## ordered Ta0.25Nb0.75N(11-20) surface (space group P-6m2), 7.4 Å thin film
SevenNet-0 (machine-learned potential) results
surface energy σ: 1.54 J m-2

## MnP-type CrP (space group Pnma), (100) surface, 10.6 Å film
DFT (PBEsol) results
remark: doubtful
surface energy σ: 2.89 J m-2

## chalcopyrite CuInS2 (space group I-42d), (110) surface, 5.9 Å film
DFT (PBE) results
surface energy σ: 0.39 J m-2

## rhombohedral GeTe(11-20) surface, 4.2 Å thin film
PET-OMat-S (machine-learned potential) results
surface energy σ: 0.19 J m-2

## WMo5(100) surface (space group P2/m), 8.1 Å thin film
DFT-LDA results
remark: doubtful: it includes the strain energy of another functional's geometry
surface energy σ: 3.70 J m-2

## SnO2 (space group P3221), (0001) surface, 10.4 Å film
DFT (PBE) results
remark: doubtful: it includes the strain energy of another functional's geometry
surface energy σ: 0.66 J m-2

## gamma-AlH3(010) surface, 7.3 Å thin film
SCAN results
remark: doubtful: it includes the strain energy of another functional's geometry
surface energy σ: 0.33 J m-2

## Al2Cu (space group C2/m), (100) surface, 11.9 Å film
DFT-LDA results
remark: doubtful: it includes the strain energy of another functional's geometry
surface energy σ: 1.28 J m-2

## GeSi2C2Sn(010) surface (space group Cm), 5.2 Å thin film
r2SCAN meta-GGA results
remark: doubtful: it includes the strain energy of another functional's geometry
surface energy σ: 1.50 J m-2

## ZrNbN2(11-20) surface (space group P-6m2), 7.7 Å thin film
MACE-MPA-0 (machine-learned potential) results
surface energy σ: 2.03 J m-2

## SnPb2Mg3Se6 (space group C2/m), (010) surface, 18.5 Å film
revTPSS results
remark: doubtful: it includes the strain energy of another functional's geometry
surface energy σ: 0.52 J m-2

## Ti2NbAl3 (space group P-3m1), (10-10) surface, 3.9 Å film
DFT (PBE) results
remark: doubtful: it includes the strain energy of another functional's geometry
surface energy σ: 1.85 J m-2

## GaSb(110) surface, 17.3 Å thin film
DFT-LDA results
remark: doubtful: it includes the strain energy of another functional's geometry
surface energy σ: 0.67 J m-2

## ordered GaP0.6As0.4(11-20) surface (space group R3m), 5.9 Å thin film
DFT-LDA results
remark: doubtful: it includes the strain energy of another functional's geometry
surface energy σ: 0.95 J m-2

## ordered Ga0.5Al0.5N(11-20) surface (space group P3m1), 4.7 Å thin film
DFT (PBEsol) results
surface energy σ: 2.22 J m-2

## K2S(111) surface (space group Fm-3m), 17.2 Å thin film
CHGNet 0.3.0 (machine-learned potential) results
surface energy σ: 0.10 J m-2

## InGaS3(010) surface (space group Cc), 13.3 Å thin film
PET-OMAD-S (machine-learned potential) results
surface energy σ: 0.46 J m-2

## ZrMoIr2Si2(010) surface (space group Pmc2_1), 7.2 Å thin film
r2SCAN+rVV10 results
remark: doubtful: it includes the strain energy of another functional's geometry
surface energy σ: 2.92 J m-2

## anti-Ruddlesden-Popper Sr4Sb2O(100) surface (space group I4/mmm), 7.4 Å thin film
PBE+D4 results
remark: doubtful: it includes the strain energy of another functional's geometry
surface energy σ: 0.86 J m-2

## PtPdSi2(010) surface (space group P2_1/m), 3.6 Å thin film
DFT (PBE) results
surface energy σ: 1.14 J m-2

## TiNiGe2(010) surface (space group Pmn2_1), 11.8 Å thin film
PET-OMat-S (machine-learned potential) results
surface energy σ: 1.08 J m-2

## VPt3 (space group Pm-3m), (111) surface, 4.5 Å film
MEAM (force field) results
surface energy σ: 2.02 J m-2

## monoclinic HfO2(001) surface, 7.8 Å thin film
PET-OMat-S (machine-learned potential) results
surface energy σ: 1.28 J m-2

## TiPdGe(10-10) surface (space group P-62m), 9.6 Å thin film
DFT (PBE) results
surface energy σ: 1.71 J m-2

## NiSi(001) surface (space group Pmmn), 18.7 Å thin film
MACE-MPA-0 (machine-learned potential) results
remark: doubtful
surface energy σ: 1.90 J m-2

## GeSc2Se2Te2(010) surface (space group Imm2), 8.5 Å thin film
DFT (PBE) results
remark: doubtful: it includes the strain energy of another functional's geometry
surface energy σ: 0.28 J m-2

## AlBAs2(11-20) surface (space group R3m), 7.4 Å thin film
DFT (PBE) results
surface energy σ: 0.53 J m-2

## Ga3As2Sb(010) surface (space group Imm2), 6.2 Å thin film
SevenNet-0 (machine-learned potential) results
surface energy σ: 0.56 J m-2

## Fe2Si (space group P-3m1), (10-10) surface, 13.6 Å film
DFT (PBE) results
surface energy σ: 2.14 J m-2

## AuCd-type MoIr(100) surface, 13.4 Å thin film
DFT (PBE) results
surface energy σ: 2.47 J m-2

## Sr2MgB2O6(100) surface (space group C2/m), 8.0 Å thin film
DFT (PBE) results
surface energy σ: 0.84 J m-2

## TiPtSiGe(100) surface (space group Pmn2_1), 7.2 Å thin film
DFT (PBE) results
surface energy σ: 1.49 J m-2